DFT results

crystal	system	functional	remark	E_TS − E(gas-phase reactant) [eV]
Al(CH3)3* → Al(CH3)2* + CH3* on Mo(321) with 7.2 CH3/nm² preadsorbed	simulation cell of 1.11 nm² in the surface plane	optB88-vdW//rev-vdW-DF2	the same calculation in rev-vdW-DF2 missed its lab check on clean surfaces' barriers; the saddle has no imaginary mode on a rigid slab; the layer rearranges into a higher form than its reference, and a lower one may exist; the search may have missed a lower arrangement of the layer	0.25